DFT results

rVV10 run on GeTi3C3Sn [P3m1] finished: volume = 16.2 Å³/atom
GGA-PBE run on Fe3PtPd4Ni4 [Pmm2], +1.5% shear strain between [100] and [010] finished: mean distance to the nearest neighbour = 2.577 Å, shortest distance from Pd to its first shell of neighbours = 2.632 Å, longest distance from Pd to its first shell of neighbours = 2.786 Å